DFT results

## am-InGaZnO4, Zn atom (neighbours O at 1.87, 1.90, 1.96 and 2.32 Å; nearest metal Ga at 3.08 Å; 3.24 Å from the defect) at an O vacancy holding one H (charge 0; as H on metal; the missing O was bonded to 1 In, 1 Ga and 1 Zn; nearest metals Ga at 1.8 Å, Zn at 2.1 Å, In at 2.5 Å, Zn at 2.7 Å and Zn at 3.2 Å)
DFT-r2SCAN results
remark: not checked against measurements; a learned potential made the glass; it may ionize in a larger cell; the isotropic part lacks core polarization; this form is never the stable one in HSE06
isotropic ⁶⁷Zn hyperfine coupling: 27.9 MHz
principal ⁶⁷Zn hyperfine value (smallest in size): 26.6 MHz
principal ⁶⁷Zn hyperfine value (middle in size): 27.3 MHz
principal ⁶⁷Zn hyperfine value (largest in size): 29.8 MHz